First-principles data

According to HSEsol, LiBa2CuO4 (P4/mmm) has a bulk modulus B_0 of 96 GPa.
According to PET-OMat-S (machine-learned potential), NbIrIn (P-62m) has a bulk modulus B_0 of 181 GPa.
According to PET-OMat-S (machine-learned potential), Mo4CoP (I422) has a bulk modulus B_0 of 247 GPa.
At the PET-OMAD-S (machine-learned potential) level, Sr6N2BiSb (Fm-3m) shows a bulk modulus B_0 of 51 GPa.